Relaxed structures from a DFT study of C on Si's site near the interface of SiO2 on Si3N4

They can include metastable forms and reference structures, such as a clean host or a free molecule. Learned potentials proposed many of the starting structures, and made any amorphous part.

A periodic cell (CH11N81O75Si96), relaxed in r2SCAN:
264
Lattice="11.3 0 0 0 11.3 0 0.0291 0.0511 25.4063" pbc="T T T"
O 6.393 10.249 0.18
N 1.883 6.512 0.262
Si 6.964 8.74 0.281
Si 3.207 9.831 0.299
O 8.915 5.979 0.363
N 10.767 7.848 0.385
O 10.479 10.608 0.398
Si 9.55 2.132 0.673
O 5.087 6.158 0.847
N 1.68 9.306 0.845
O 11.029 2.723 0.873
N 4.231 8.536 0.869
Si 1.145 1.842 1.04
Si 3.128 3.736 0.993
Si 5.998 4.843 1.036
N 3.772 11.219 1.081
N 8.291 3.089 1.256
Si 5.503 10.993 1.276
Si 9.984 6.633 1.376
N 6.178 1.166 1.518
N 4.858 3.56 1.462
O 2.535 2.365 1.77
N 9.13 0.808 1.891
N 11.171 5.492 1.903
Si 1.483 6.098 1.903
N 6.679 8.084 1.859
Si 10.536 11.112 1.976
Si 7.676 1.639 2.078
N 2.602 4.877 2.182
N 0.6 0.829 2.306
N 7.034 5.303 2.377
Si 5.086 8.545 2.423
Si 5.37 2.282 2.58
Si 1.298 9.203 2.551
Si 7.984 3.927 2.733
N 5.236 10.18 2.822
Si 7.378 6.933 2.927
N 9.139 7.091 2.879
N 10.958 9.712 2.872
Si 3.745 11.088 2.876
N 1.482 7.526 2.99
H 10.271 8.969 2.952
N 6.926 2.664 3.337
Si 10.955 4.595 3.384
H 3.57 7.084 3.442
N 2.389 10.183 3.49
N 4.279 1.322 3.597
N 0.848 3.424 3.721
N 9.448 3.856 3.67
Si 2.383 4.209 3.739
N 4.418 7.573 3.683
Si 0.676 1.696 3.842
H 9.665 1.801 4.06
N 10.43 1.311 4.491
Si 9.654 6.704 4.52
N 2.445 5.662 4.611
N 11.162 5.985 4.571
N 6.823 7.37 4.567
Si 1.349 6.894 4.655
N 1.943 1.143 4.91
N 3.423 3.525 4.928
Si 3.513 1.869 5.079
N 8.44 5.543 5.104
Si 5.239 7.214 5.146
Si 1.882 10.716 5.08
H 7.314 2.509 5.186
Si 9.012 3.991 5.4
N 0.318 10.404 5.662
Si 10.265 0.3 5.789
N 9.268 7.763 5.839
N 8.013 2.705 5.914
Si 3.29 4.983 5.882
Si 7.782 6.83 5.911
N 4.849 5.665 5.99
N 1.861 7.67 6.153
N 3.061 10.133 6.221
H 10.91 4.87 6.285
N 8.909 10.664 6.274
H 5.54 10.677 6.387
N 5.065 8.272 6.549
N 10.191 4.219 6.581
N 4.163 1.535 6.665
Si 3.349 8.512 6.768
Si 9.293 9.066 6.89
Si 4.272 11.128 6.948
N 10.729 0.832 7.323
N 2.257 5.149 7.308
Si 5.769 5.261 7.408
N 6.991 6.537 7.385
Si 0.361 10.626 7.369
Si 7.455 2.475 7.521
N 6.05 3.535 7.633
Si 1.814 6.775 7.695
Si 7.976 10.879 7.75
Si 6.323 8.122 7.85
N 7.696 9.14 7.751
N 6.792 0.854 7.907
N 10.764 9.273 7.943
N 1.632 0.193 8.145
Si 4.665 2.54 8.071
Si 10.252 3.77 8.194
N 0.587 3.14 8.252
N 3.148 7.674 8.293
Si 0.532 1.478 8.41
N 8.919 2.696 8.473
Si 1.956 4.055 8.595
N 4.216 10.833 8.68
N 4.878 5.537 8.827
N 3.262 3.082 8.872
N 0.58 6.939 8.916
Si 5.66 0.361 9.227
N 8.874 11.157 9.191
Si 0.244 8.591 9.292
Si 4.277 7.011 9.427
Si 2.6 10.952 9.43
N 10.219 4.839 9.542
N 5.603 8.138 9.462
Si 9.4 1.459 9.579
H 5.255 4.978 9.584
N 5.093 1.851 9.697
N 1.701 9.53 9.869
N 11.086 1.268 9.975
H 9.341 4.872 10.039
N 1.707 4.824 10.135
Si 0.238 5.724 10.175
N 6.463 10.641 10.299
Si 3.565 2.289 10.408
N 2.415 0.981 10.668
Si 8.05 11.175 10.681
Si 5.865 9.129 10.845
N 10.9 8.674 10.883
N 8.439 1.578 10.981
N 3.853 6.489 11.029
H 8.788 7.039 11.024
Si 2.916 5.012 11.337
Si 0.649 0.858 11.378
Si 1.169 9.203 11.465
N 3.664 3.469 11.708
N 11.159 6.236 11.82
Si 9.966 7.528 11.755
O 7.044 8.734 11.933
N 4.468 9.166 11.92
N 8.705 10.755 12.24
Si 3.76 7.629 12.32
N 0.943 10.668 12.281
N 2.028 8.002 12.405
Si 9.08 1.173 12.495
N 10.785 1.595 12.612
O 2.217 5.396 12.769
Si 1.139 6.598 12.928
O 5.602 4.726 12.961
Si 7.444 9.927 13.013
N 6.094 11.054 13.043
Si 4.513 3.525 13.26
N 9.607 8.146 13.315
Si 4.616 10.237 13.324
H 10.176 8.966 13.508
O 3.266 11.118 13.527
O 5.392 2.226 13.598
O 8.035 1.646 13.674
N 4.656 7.049 13.765
Si 1.704 10.737 13.803
Si 6 5.949 13.944
O 7.456 6.73 13.93
Si 6.507 1.142 13.961
Si 0.108 1.874 14.159
O 1.158 3.092 14.259
O 0.833 6.865 14.517
Si 8.423 7.926 14.535
O 0.94 0.566 14.634
O 3.587 3.727 14.625
O 1.516 9.416 14.688
N 7.579 9.431 14.668
N 4.854 9.549 14.917
O 10.238 2.11 15.231
Si 4.522 7.92 15.257
O 6.161 5.159 15.368
O 6.404 0.533 15.48
Si 2.248 3.282 15.459
Si 1.53 8.005 15.461
Si 6.294 10.194 15.654
O 3.052 7.618 15.84
O 9.162 7.736 15.962
O 2.443 1.862 16.282
O 5.639 7.414 16.354
O 1.564 4.356 16.522
Si 6.331 5.98 16.75
Si 10.256 1.957 16.832
O 10.55 5.786 16.92
O 0.832 8.23 16.896
O 8.77 1.53 17.233
O 0.11 0.936 17.3
O 7.841 6.101 17.34
Si 9.326 6.783 17.257
O 6.167 9.996 17.275
Si 1.719 0.883 17.413
Si 0.245 4.635 17.472
O 2.013 10.56 17.521
O 10.599 3.342 17.553
O 5.484 5.176 17.832
Si 1.254 9.23 18.116
O 4.671 2.836 18.494
Si 7.984 1.83 18.602
O 7.279 3.289 18.606
O 9.672 7.518 18.677
Si 5.855 10.803 18.656
O 4.397 0.191 18.815
O 6.854 0.736 18.776
O 2.266 1.574 18.782
Si 5.809 3.946 18.814
O 11.139 9.694 18.759
O 0.632 4.988 18.994
Si 3.823 1.658 19.22
O 2.116 8.349 19.209
Si 10.01 8.848 19.558
O 9.044 1.612 19.794
O 8.608 9.617 19.771
O 6.075 9.871 19.971
O 5.776 4.62 20.281
O 3.829 6.479 20.262
Si 2.526 7.432 20.506
Si 0.769 4.927 20.602
O 3.895 2.07 20.782
O 1.842 3.762 20.929
Si 7.428 9.864 20.869
O 1.328 6.418 20.985
O 10.631 8.724 21.069
Si 4.834 5.576 21.184
Si 9.054 1 21.289
O 10.704 4.528 21.43
O 10.341 0.057 21.527
O 7.755 11.325 21.548
Si 3.142 3.181 21.689
O 2.946 8.436 21.723
O 7.33 8.69 21.982
O 4.017 4.493 22.091
O 5.718 6.57 22.089
Si 10.913 9.966 22.108
O 9.172 2.334 22.196
O 1.199 10.285 22.285
Si 10.166 3.541 22.639
Si 6.833 7.429 22.887
Si 2.249 9.238 22.932
O 2.746 2.343 23.005
O 0.188 2.87 23.275
O 8.071 6.45 23.259
O 10.214 9.552 23.503
O 1.279 8.213 23.742
O 9.336 4.317 23.796
Si 1.522 2.413 24.029
O 3.253 9.876 24.048
O 3.613 6.921 24.187
N 6.198 7.935 24.399
Si 8.281 5.356 24.455
H 9.37 1.67 24.726
O 1.335 1.103 24.983
O 6.842 4.789 24.991
C 2.942 6.08 24.973
O 3.483 4.96 25.075
Si 10.025 9.31 25.086
O 1.891 3.434 25.239
Si 4.844 7.407 25.224
Si 1.103 8.061 25.324
O 8.519 8.903 25.337

A periodic cell (CH11N81O75Si96, charge -2), relaxed in r2SCAN:
264
Lattice="11.3 0 0 0 11.3 0 0.0291 0.0511 25.4063" pbc="T T T"
O 6.349 10.224 0.159
N 1.952 6.628 0.32
Si 6.882 8.69 0.253
Si 3.164 9.803 0.314
O 8.935 5.947 0.404
N 10.707 7.89 0.388
O 10.411 10.618 0.378
Si 9.532 2.158 0.699
N 4.2 8.5 0.825
O 10.974 2.793 0.937
N 1.621 9.357 0.855
Si 1.151 1.976 1.038
Si 3.205 3.787 0.963
O 5.027 6.156 0.984
Si 5.965 4.853 1.093
N 3.759 11.199 1.083
N 8.242 3.08 1.258
Si 5.481 10.957 1.276
Si 10.018 6.647 1.384
N 6.178 1.115 1.577
N 4.908 3.549 1.575
O 2.601 2.388 1.739
Si 1.559 6.167 1.823
N 9.148 0.831 1.922
N 11.208 5.536 1.933
N 6.67 8.074 1.862
Si 10.564 11.136 1.937
Si 7.673 1.622 2.098
N 2.658 4.905 2.179
N 0.604 0.895 2.285
N 7.044 5.304 2.417
Si 5.042 8.489 2.372
Si 1.283 9.213 2.548
Si 5.387 2.261 2.629
Si 7.985 3.921 2.739
N 5.197 10.123 2.814
Si 7.386 6.94 2.923
N 9.143 7.098 2.902
H 10.257 9.03 2.945
N 10.951 9.769 2.888
Si 3.733 11.07 2.87
N 1.468 7.57 3.053
N 6.957 2.633 3.38
Si 10.98 4.621 3.364
H 3.606 6.977 3.443
N 2.369 10.209 3.502
N 4.284 1.287 3.634
N 0.872 3.444 3.715
N 9.465 3.873 3.658
Si 2.41 4.232 3.702
N 4.407 7.543 3.683
Si 0.677 1.726 3.828
H 9.663 1.629 3.934
N 10.437 1.358 4.519
Si 9.662 6.695 4.524
N 2.439 5.665 4.626
N 11.166 5.98 4.613
Si 1.345 6.907 4.644
N 6.83 7.363 4.587
N 1.922 1.161 4.937
N 3.432 3.528 4.928
Si 3.499 1.872 5.074
N 8.459 5.527 5.149
Si 5.24 7.213 5.134
Si 1.874 10.731 5.072
H 7.34 2.497 5.168
Si 9.041 3.967 5.377
N 0.316 10.404 5.68
Si 10.276 0.31 5.783
N 8.021 2.7 5.919
Si 3.288 4.978 5.873
Si 7.786 6.817 5.918
N 9.266 7.761 5.856
N 4.844 5.671 6.008
H 10.944 4.824 6.249
N 1.862 7.669 6.175
N 3.049 10.141 6.236
N 8.914 10.674 6.279
H 5.535 10.684 6.404
N 10.229 4.173 6.564
N 5.059 8.275 6.552
N 4.151 1.541 6.682
Si 3.341 8.514 6.763
Si 9.288 9.069 6.884
Si 4.26 11.134 6.948
N 10.726 0.836 7.333
N 2.265 5.149 7.325
Si 5.768 5.269 7.409
N 6.99 6.544 7.401
Si 0.359 10.629 7.373
Si 7.456 2.485 7.511
N 6.05 3.54 7.645
Si 1.824 6.777 7.694
Si 7.977 10.886 7.744
Si 6.317 8.129 7.836
N 7.69 9.154 7.759
N 6.794 0.861 7.916
N 10.756 9.283 7.961
Si 4.663 2.545 8.069
N 1.627 0.194 8.163
Si 10.259 3.769 8.18
N 0.592 3.139 8.282
N 3.151 7.68 8.308
Si 0.531 1.479 8.413
N 8.916 2.709 8.483
Si 1.96 4.059 8.599
N 4.216 10.838 8.691
N 4.885 5.537 8.841
N 3.265 3.088 8.888
N 0.59 6.947 8.931
Si 5.66 0.369 9.225
N 8.869 11.167 9.196
Si 0.247 8.595 9.291
Si 4.28 7.013 9.423
Si 2.604 10.954 9.433
N 10.224 4.843 9.533
N 5.605 8.143 9.466
Si 9.399 1.469 9.577
H 5.273 4.984 9.596
N 5.095 1.855 9.71
N 1.705 9.534 9.881
N 11.082 1.268 9.984
H 9.326 4.924 9.988
N 1.703 4.823 10.148
Si 0.239 5.728 10.171
N 6.457 10.653 10.311
Si 3.567 2.289 10.411
N 2.417 0.981 10.683
Si 8.045 11.185 10.68
Si 5.861 9.136 10.837
N 10.902 8.68 10.89
N 8.439 1.586 10.989
N 3.852 6.49 11.032
H 8.787 7.051 11.039
Si 2.914 5.014 11.338
Si 0.652 0.859 11.376
Si 1.169 9.207 11.467
N 3.658 3.469 11.719
N 11.156 6.238 11.825
Si 9.972 7.536 11.76
O 7.034 8.743 11.939
N 4.464 9.171 11.924
N 8.697 10.76 12.245
Si 3.757 7.632 12.313
N 0.94 10.669 12.29
N 2.027 8.005 12.412
Si 9.078 1.174 12.498
N 10.783 1.593 12.619
O 2.218 5.4 12.775
O 5.602 4.729 12.938
Si 1.138 6.601 12.929
Si 7.434 9.935 13.015
N 6.084 11.06 13.054
Si 4.511 3.532 13.261
N 9.617 8.158 13.323
Si 4.611 10.235 13.327
H 10.179 8.983 13.509
O 3.263 11.116 13.543
O 5.394 2.239 13.618
O 8.033 1.642 13.685
N 4.66 7.046 13.755
Si 1.698 10.735 13.809
Si 6.016 5.958 13.907
O 7.464 6.75 13.881
Si 6.502 1.143 13.973
Si 0.11 1.873 14.16
O 1.173 3.082 14.249
O 0.826 6.864 14.518
Si 8.422 7.931 14.529
O 0.933 0.561 14.642
O 3.59 3.739 14.634
O 1.51 9.414 14.694
N 7.575 9.434 14.673
N 4.852 9.539 14.918
O 10.243 2.127 15.229
Si 4.522 7.907 15.249
O 6.223 5.157 15.315
O 6.394 0.529 15.491
Si 2.248 3.281 15.462
Si 1.526 8.002 15.466
Si 6.283 10.188 15.667
O 3.05 7.605 15.826
O 9.131 7.708 15.964
O 2.45 1.86 16.28
O 5.636 7.386 16.338
O 1.539 4.344 16.518
Si 6.329 5.948 16.719
Si 10.253 1.952 16.831
O 10.531 5.777 16.936
O 0.834 8.223 16.9
O 8.773 1.489 17.213
O 0.115 0.94 17.288
Si 9.304 6.773 17.277
O 6.138 9.981 17.284
Si 1.722 0.879 17.414
O 7.816 6.085 17.36
Si 0.23 4.627 17.492
O 2.002 10.555 17.512
O 10.572 3.338 17.556
O 5.432 5.081 17.704
Si 1.247 9.226 18.13
O 7.269 3.26 18.523
Si 7.979 1.806 18.579
O 4.658 2.819 18.585
O 6.844 0.718 18.748
O 9.651 7.522 18.68
O 11.118 9.684 18.748
Si 5.841 10.787 18.68
O 4.385 0.176 18.842
O 2.255 1.567 18.782
Si 5.813 3.937 18.774
O 0.635 4.964 19.001
O 2.129 8.366 19.206
Si 3.796 1.633 19.284
Si 9.998 8.848 19.582
O 9.033 1.615 19.773
O 8.587 9.599 19.799
O 6.074 9.868 19.994
O 5.89 4.748 20.153
O 3.826 6.495 20.255
Si 2.527 7.451 20.528
Si 0.774 4.949 20.624
O 3.81 1.998 20.846
O 1.879 3.816 20.944
O 1.301 6.457 20.941
Si 7.42 9.87 20.918
Si 4.907 5.613 21.118
O 10.634 8.726 21.073
Si 9.061 1.015 21.282
O 10.685 4.557 21.405
O 7.745 0.06 21.533
O 10.332 0.052 21.486
Si 3.159 3.213 21.728
O 2.92 8.458 21.731
O 4.204 4.42 21.954
O 5.808 6.61 21.976
O 7.31 8.745 22.064
Si 10.907 9.974 22.127
O 9.187 2.356 22.166
O 1.189 10.299 22.271
Si 10.145 3.59 22.641
Si 6.801 7.445 22.945
Si 2.204 9.23 22.968
O 2.756 2.468 23.084
O 0.179 2.956 23.259
O 8.065 6.491 23.306
O 10.154 9.594 23.489
O 9.269 4.332 23.773
O 1.2 8.258 23.757
O 3.835 6.56 23.955
Si 1.502 2.575 24.076
C 3.104 5.407 24.145
O 3.229 9.865 24.055
N 6.091 7.851 24.434
Si 8.257 5.385 24.497
H 9.382 1.688 24.748
O 1.294 1.228 24.976
O 3.828 4.633 24.97
O 6.818 4.837 25.04
Si 9.963 9.301 25.079
Si 4.666 7.236 25.212
O 8.433 8.897 25.249
O 1.771 3.542 25.352
Si 1.101 7.99 25.363

A periodic cell (CH11N81O75Si96), relaxed in HSE06:
264
Lattice="11.3 0 0 0 11.3 0 0.0291 0.0511 25.4063" pbc="T T T"
Si 0.998 8.025 0.031
O 6.268 10.137 0.144
Si 6.856 8.629 0.249
Si 3.19 9.744 0.324
O 8.925 5.943 0.395
N 10.672 7.891 0.428
O 10.45 10.595 0.386
O 1.765 6.679 0.465
O 4.836 5.829 0.645
Si 9.632 2.188 0.708
N 4.154 8.371 0.833
O 11.127 2.793 0.925
N 1.641 9.342 0.914
Si 6.013 4.775 1.01
Si 1.148 1.818 1.14
N 3.761 11.146 1.107
Si 3.266 3.758 1.153
N 8.314 3.084 1.267
Si 5.487 10.911 1.287
Si 9.968 6.637 1.406
N 4.932 3.479 1.539
N 6.226 1.055 1.571
O 2.488 2.461 1.791
N 6.585 7.946 1.816
N 9.202 0.851 1.89
N 11.178 5.524 1.958
Si 1.486 6.172 1.956
Si 10.539 11.085 1.965
Si 7.72 1.617 2.062
N 2.639 4.944 2.216
N 0.612 0.791 2.341
N 7 5.268 2.371
Si 5.01 8.428 2.383
Si 5.424 2.184 2.627
Si 1.276 9.215 2.61
Si 7.979 3.911 2.745
N 5.2 10.063 2.809
Si 7.34 6.89 2.933
N 9.096 7.082 2.892
N 10.927 9.718 2.903
Si 3.743 11.017 2.898
H 10.246 8.972 2.976
N 1.449 7.555 3.087
N 6.971 2.605 3.341
Si 10.944 4.618 3.418
H 3.536 6.974 3.483
N 2.374 10.181 3.54
N 4.282 1.265 3.61
N 0.833 3.428 3.73
N 9.438 3.865 3.69
N 4.374 7.494 3.683
Si 2.359 4.222 3.754
Si 0.663 1.702 3.883
H 9.665 1.849 4.104
N 10.418 1.323 4.512
Si 9.614 6.7 4.525
N 11.125 5.99 4.615
N 6.783 7.356 4.559
N 2.392 5.65 4.654
Si 1.314 6.9 4.711
N 1.935 1.149 4.928
N 3.414 3.521 4.918
Si 3.508 1.862 5.08
N 8.395 5.541 5.098
Si 1.87 10.723 5.117
H 7.33 2.483 5.185
Si 5.206 7.193 5.15
Si 8.99 4.003 5.418
N 0.3 10.417 5.678
Si 10.248 0.301 5.802
N 9.224 7.763 5.835
N 8.007 2.704 5.923
Si 3.271 4.97 5.898
Si 7.744 6.834 5.905
N 4.827 5.652 6
N 1.846 7.666 6.196
N 3.043 10.13 6.25
H 10.835 4.947 6.314
N 8.892 10.663 6.274
H 5.526 10.66 6.403
N 5.04 8.263 6.544
N 10.147 4.264 6.611
N 4.16 1.53 6.661
Si 3.333 8.508 6.791
Si 9.265 9.064 6.888
Si 4.259 11.126 6.96
N 10.696 0.828 7.343
N 2.256 5.142 7.325
Si 5.753 5.257 7.413
N 6.964 6.538 7.379
Si 0.328 10.623 7.386
Si 7.443 2.476 7.527
N 6.038 3.533 7.634
Si 1.82 6.764 7.723
N 7.668 9.142 7.733
Si 7.953 10.876 7.746
Si 6.3 8.119 7.841
N 6.774 0.856 7.905
N 10.736 9.26 7.94
N 1.613 0.196 8.131
Si 4.657 2.534 8.07
N 0.568 3.143 8.246
Si 10.233 3.777 8.21
N 3.15 7.666 8.315
Si 0.52 1.482 8.409
N 8.907 2.697 8.474
Si 1.942 4.048 8.6
N 4.199 10.838 8.687
N 4.877 5.527 8.838
N 3.245 3.069 8.862
N 0.573 6.931 8.921
Si 5.646 0.361 9.227
N 8.858 11.143 9.178
Si 0.229 8.582 9.284
Si 4.284 7.002 9.435
Si 2.578 10.958 9.418
N 5.604 8.133 9.457
Si 9.399 1.44 9.551
N 10.209 4.841 9.559
H 5.26 4.968 9.591
N 5.077 1.851 9.693
N 1.68 9.532 9.845
N 11.078 1.256 9.963
N 1.702 4.822 10.134
H 9.353 4.83 10.093
Si 0.234 5.722 10.182
N 6.455 10.643 10.289
Si 3.546 2.284 10.397
N 2.394 0.981 10.652
Si 8.041 11.18 10.671
Si 5.879 9.124 10.836
N 10.899 8.665 10.877
N 8.442 1.575 10.953
N 3.86 6.476 11.03
H 8.793 7.022 11.028
Si 2.914 5.009 11.33
Si 0.644 0.847 11.361
Si 1.168 9.195 11.445
N 3.648 3.461 11.693
N 11.164 6.237 11.823
Si 9.967 7.522 11.755
O 7.076 8.747 11.906
N 4.499 9.142 11.918
N 8.716 10.769 12.223
Si 3.768 7.621 12.314
N 0.955 10.659 12.258
N 2.039 8.001 12.377
Si 9.081 1.184 12.47
N 10.797 1.579 12.588
O 2.216 5.398 12.759
Si 1.15 6.608 12.92
O 5.566 4.722 12.957
Si 7.465 9.935 12.996
N 6.114 11.053 13.022
Si 4.485 3.514 13.249
N 9.607 8.149 13.307
Si 4.657 10.217 13.311
H 10.184 8.958 13.511
O 3.312 11.095 13.465
O 8.011 1.688 13.611
O 5.366 2.221 13.597
N 4.656 7.052 13.76
Si 1.759 10.729 13.754
Si 6.506 1.151 13.932
Si 5.999 5.951 13.92
O 7.447 6.745 13.889
Si 0.091 1.806 14.154
O 0.985 3.128 14.378
O 0.857 6.89 14.504
Si 8.415 7.929 14.515
O 1.077 0.603 14.575
O 3.507 3.702 14.572
N 7.593 9.44 14.648
O 1.555 9.425 14.651
N 4.887 9.555 14.915
O 10.159 1.727 15.176
Si 4.542 7.928 15.249
O 6.2 5.163 15.332
Si 1.556 8.03 15.447
O 6.433 0.542 15.45
Si 2.191 3.313 15.465
Si 6.328 10.208 15.647
O 3.072 7.639 15.834
O 9.129 7.744 15.949
O 2.43 1.92 16.305
O 5.665 7.415 16.33
O 1.585 4.428 16.52
Si 6.354 5.981 16.715
Si 10.227 1.901 16.77
O 0.85 8.29 16.866
O 10.597 5.906 16.959
O 10.47 3.435 17.103
O 8.811 1.451 17.334
O 7.85 6.101 17.335
Si 9.314 6.826 17.265
O 6.248 10.027 17.276
Si 1.74 0.94 17.441
O 0.139 1.06 17.402
Si 0.193 4.633 17.376
O 1.995 10.617 17.492
O 5.478 5.152 17.747
Si 1.271 9.278 18.093
O 4.727 2.813 18.442
O 7.315 3.296 18.536
Si 8.016 1.847 18.666
Si 5.845 3.943 18.736
O 9.616 7.574 18.68
Si 5.925 10.802 18.677
O 4.456 0.168 18.782
O 2.342 1.57 18.805
O 11.159 9.688 18.777
O 6.896 0.748 18.863
O 0.47 4.685 18.948
O 2.206 8.432 19.142
Si 3.905 1.638 19.195
Si 10.024 8.862 19.587
O 9.024 1.751 19.916
O 8.643 9.645 19.858
O 6.13 9.895 20.014
O 5.84 4.666 20.17
O 3.873 6.541 20.245
Si 2.528 7.454 20.412
Si 0.808 4.861 20.509
O 1.304 6.409 20.644
O 4.016 2.061 20.747
O 1.979 3.788 20.807
Si 7.463 9.914 20.949
Si 4.917 5.614 21.091
O 10.666 8.689 21.084
Si 9.141 1.031 21.357
O 10.82 4.489 21.451
O 10.373 11.301 21.458
O 7.817 0.079 21.621
Si 3.251 3.203 21.6
O 2.798 8.396 21.716
O 4.155 4.493 21.993
O 5.849 6.582 21.959
O 7.326 8.761 22.086
Si 10.9 9.935 22.126
O 9.487 2.268 22.34
O 1.165 10.273 22.374
Si 10.351 3.592 22.739
O 2.822 2.4 22.916
Si 6.844 7.426 22.898
Si 2.196 9.194 22.98
O 1.769 5.543 23.189
O 8.102 6.478 23.293
O 0.404 3.211 23.534
O 10.138 9.55 23.499
C 2.707 6.105 23.569
O 9.368 4.34 23.788
N 3.665 6.75 23.866
O 1.229 8.223 23.855
Si 1.836 2.764 24.11
O 3.23 9.817 24.076
N 6.122 7.775 24.417
Si 8.314 5.36 24.459
H 9.512 1.736 24.754
O 1.573 1.449 25.035
O 6.89 4.749 24.994
O 2.683 3.835 25.051
Si 4.681 7.203 25.135
Si 9.93 9.305 25.081
O 8.415 8.92 25.333
